Computed values

compound  space group  system  functional  defect formation enthalpy at mid-gap E<sub>F</sub> under the growth conditions most favourable to the defect [eV]  ΔE<sub>f</sub> of the interstitial (E<sub>F</sub> at mid-gap, μ of the pure element) [eV]
beta-gallium(II) sulfide  P6<sub>3</sub>/mmc  P at an interstitial site  the study of a defect (r2SCAN+rVV10, against HSE06's band edges)  2.73  2.26